According to r2SCAN, Ca3Al2O6 in I4/mmm has a dimensionless Fröhlich hole–LO-phonon coupling strength of 3.9 and a Fröhlich coupling constant αe of 2.7.

According to HSE06 + SOC, electrons in Zn2P2Se6 in R-3 has a peak relaxation-time-normalized power factor at 300 K with S at least 100 μV K⁻¹ in absolute value of 2.4 ×10¹⁰ W/(m K² s) and a peak relaxation-time-normalized power factor at 600 K with S at least 100 μV K⁻¹ in absolute value of 30 ×10¹⁰ W/(m K² s).

According to HSE06 + SOC, hole carriers in Ag2SiF6 in C2/m, monoclinic (remark: The holes are so heavy that they may hop rather than move in bands, which the calculation assumes) has a max. power factor/τ (T = 300 K) of 9.0 ×10¹⁰ W/(m K² s), a max. power factor/τ (T = 600 K) of 9.1 ×10¹⁰ W/(m K² s) and a max. power factor/τ (T = 900 K) of 8.1 ×10¹⁰ W/(m K² s).

At the r2SCAN+U+rVV10 level, MoCs2BrCl5 in I4mm, tetragonal shows a Cs RMS displacement per axis at 298 K of 0.159 Å, a Mo RMS displacement per axis at 298 K of 0.131 Å, a Br RMS displacement per axis at 298 K of 0.144 Å and a Cl RMS displacement per axis at 298 K of 0.160 Å.